Calculated properties

| formula | system | method | remark | Ge 3d5/2 XPS binding energy referred to the vacuum level of the surface before adsorption and calibrated to a single measured peak [eV] | Ge 3d5/2 chemical shift referenced to the substrate's own Ge 3d5/2 line [eV] |
|---|---|---|---|---|---|
| H:Si0.5Ge0.5(100)-(2×1) with both atoms of every dimer singly H-terminated | surface Ge atom (bonded to 2 H and 2 Ge; 0.1 Å above the adsorbate-free surface's top heavy atom) beside reacted H2O2 (split into 2 × OH (on Si)), coverage 0.82 per nm² | HSE06 ΔSCF on r2SCAN+rVV10 geometries | one random arrangement of the alloy; a 3p hole stands in for the 3d one; other products may be lower | 34.28 | 0.59 |
| bare Ge(100), with buckled dimers (p(2×2)) | surface Ge atom (bonded to 3 Ge, and to C of the adsorbate; 0.4 Å below the adsorbate-free surface's top heavy atom) beside reacted AlMe2Cl (split into CH3AlCl (on Ge) and CH3 (on Ge)), coverage 0.78 per nm² | PBEsol ΔSCF on r2SCAN+rVV10 geometries | its lab check passed, but had no case like this; a 3p hole stands in for the 3d one; other products may be lower | 33.84 | 0.02 |